Computed values

formula, space group, case, method, remark, result
intermetallic Zr4Ni, I4/m, -, BEEF-vdW, -, formation energy -0.1 eV/atom
intermetallic Ti4WRu3, P4/mmm, -, PET-MAD-S 1.6 (machine-learned potential), -, formation energy -0.6 eV/atom
Sr4AgAuO4F2, C2/m, -, hybrid DFT (HSE06), -, calculated band gap 4.0 eV
La2PdPtGa2N2, P-4m2, 1 + 1 superlattice, WC, doubtful: it includes the strain energy of another functional's geometry, formation energy -1.0 eV/atom